First-principles data

According to DFT-HSE06, N at the P position (site 5 of 6) in TaNb3AsP3 (space group Cm) (1 in 12) (remark: doubtful: it includes the strain energy of another functional's geometry) has an energy of substitution of 1.8 eV. According to rSCAN, a sheet of MgGe2I6 (space group C2/m) (2 layers) has an ionisation energy of 6.0 eV. At the DFT-r2SCAN level, a neutral Sb-on-Al antisite defect (site 5 of 5) in InAl5Sb6 (space group Pm) (24-atom cell) shows an average outward displacement of the defect's nearest neighbors of 0.232 Å and a max. displacement of host atoms of 0.303 Å. According to r2SCAN+D3(BJ)-ATM+SOC, BaCa2P2(10-11) surface (space group P-3m1) (7.2 Å film) has a calculated lowest direct bandgap of 2.051 eV. At the HSE12s level, Ti3Ni(001) surface (space group Cmcm) (8.2 Å film) shows a mean density of states in a window of roughly ±0.2 eV centred on EF of 0.968 states/eV per atom. According to DFT-HSE06, WIr2In(110) surface (space group P4/mmm) (12.1 Å film) has a calculated band gap Eg of 0.0 eV. According to DFT-r2SCAN, a neutral Ta-on-Nb antisite defect in Ta4Nb (space group I4/m) (25-atom cell) has an average outward displacement of the defect's nearest neighbors of 0.012 Å and a max. displacement of host atoms of 0.022 Å. According to DFT-PBEsol, the (100) surface of RbCa2Cl5 (space group Immm) (6.3 Å film) has an ionisation energy of 6.2 eV. According to DFT-r2SCAN, F substituting for O (3-fold site) in Rb2H2SeO2Cl4 (space group Cmc21) (1 in 8) has an energy of substitution of -0.1 eV. At the DFT-r2SCAN level, a neutral F interstitial in Sc2IrO6 (space group P42/mnm) (36-atom cell, from the pure elements) shows a ΔEf of -0.8 eV. At the LDA (VWN) level, Ti2WCu (space group P4/mmm) shows a mean density of states in a window of roughly ±0.2 eV centred on EF of 0.981 states/eV per atom and a ⟨vF⟩ of 3.270 10⁵ m/s. According to DFT-PBEsol, CoNi3Cu2(110) surface (space group P4mm) (7.0 Å film) has a surface energy of 2.4 J/m². According to DFT-PBEsol, In4SbSe3(100) surface (space group I4/mmm) (5.9 Å film) has a workfunction of 4.4 eV. According to DFT-r2SCAN, a neutral Ir vacancy in YIrZn (space group Cmcm) (36-atom cell) has a mean density of states in a window of roughly ±0.4 eV centred on EF of 0.474 states/eV per atom. At the DFT-r2SCAN level, CoCu3Al6(11-20) surface (space group P3m1) (6.1 Å film) shows a mean density of states in a window of roughly ±0.2 eV centred on EF of 0.382 states/eV per atom. According to WC, Cu2SnS2Se(110) surface (space group Cmc21) (5.8 Å film) (remark: doubtful: it includes the strain energy of another functional's geometry) has a surface energy of 0.4 J/m².